{"compound": "ordered Ta0.5Nb0.5W", "space_group": "Fm-3m, #225", "method": "PBEsol", "enthalpy of formation [eV per atom]": -0.1}
{"compound": "La3Pt3InSn2", "space_group": "Amm2, #38", "method": "BEEF-vdW", "enthalpy of formation [eV per atom]": -1.0}
{"compound": "Y7LuC3N", "space_group": "R3m", "method": "PET-MAD-S 1.6 (machine-learned potential)", "enthalpy of formation [eV per atom]": -0.7}
{"compound": "CaMg5Ga2", "space_group": "Immm, #71", "method": "r2SCAN+SOC", "remark": "doubtful: it includes the strain energy of another functional's geometry", "enthalpy of formation [eV per atom]": -0.2}
{"compound": "TaAu5", "space_group": "P4/mmm, #123", "method": "r2SCAN", "enthalpy of formation [eV per atom]": 0.0}
{"compound": "Ca2Bi2Te3SeBr2", "space_group": "Cm", "method": "r2SCAN", "enthalpy of formation [eV per atom]": -1.2}
{"compound": "La3LuO6", "space_group": "Cm", "method": "HSE06", "enthalpy of formation [eV per atom]": -3.5}
{"compound": "Y3AsP2O12", "space_group": "C222, #21", "method": "PBEsol", "enthalpy of formation [eV per atom]": -2.6}